First-principles data

Crystal  Symmetry  Case  Functional  Remark  γ (relative to bulk and molecular H₂) [J/m²]
hexagonal-diamond Ge  P63/mmc  (10-10) surface, 13.9 Å film, hydrogen-capped  PBE  doubtful: it includes the strain energy of another functional's geometry  0.332